DFT results

Y3Ir2In4 (P-6), neutral H interstitial, 27-atom cell, μi = μi(pure element) / vdW-DF-cx (remark: doubtful: it includes the strain energy of another functional's geometry) / formation energy -0.41 eV
Sr4YSe5 (I4/m), neutral Sr interstitial, 30-atom cell, from the pure elements / PET-OMat-S (machine-learned potential) / formation energy 4.65 eV